Computed values

a-In–Ga–Zn–O with cation ratio In:Ga:Zn = 1:1:4, O atom (bonded to 4 Zn; 2.58 Å from the defect) at an O vacancy (charge 0; the missing O was bonded to 4 Zn; nearest metals Zn at 1.6 Å, Zn at 1.9 Å, Zn at 1.9 Å, Zn at 3.0 Å and In at 3.6 Å) by r²SCAN (remark: not checked against measurements; a learned potential made the glass; with the core hole its sign may differ) → O 1s binding energy shift in the initial-state approximation, relative to the O mean in the pristine film 0.06 eV, initial-state oxygen 1s core-electron binding energy minus that of the same atom without the defect 0.07 eV